First-principles data

We ran r2SCAN on Ga2Ti5N3 [R-3m] and found that its imaginary part of the interband dielectric function at 3 eV is 11 and its imaginary part of the interband dielectric function at 5 eV is 12.

We ran r2SCAN+rVV10 on ordered InTe<sub>0.5</sub>Se<sub>0.5</sub> [I4<sub>1</sub>/amd, No. 141] and found that its occupied Te 5p band centre relative to E<sub>F</sub> is -3.60 eV, its number of 4p electrons per selenium atom in filled states is 4.5 and its occupied Se 4p band centre relative to E<sub>F</sub> is -3.51 eV.

We ran r2SCAN on CsAc<sub>2</sub>(IO<sub>6</sub>)(O<sub>2</sub>) [P2/m, No. 10] and found that its cesium electric field gradient (V<sub>zz</sub>) is 7.84 ×10²¹ V/m², its EFG asymmetry (Cs) is 0.20, its magnitude of the Cs quadrupole coupling constant is 0.650 MHz, its highest Cs NQR frequency is 0.139 MHz, its actinium electric field gradient (V<sub>zz</sub>) is -21.0 ×10²¹ V/m² and its EFG asymmetry (Ac) is 0.64.

We ran HSE06 on MgCoSnO<sub>4</sub> [Imma, No. 74] and found that its highest Co on-site moment magnitude within atom-centered spheres is 2.63 Bohr magnetons.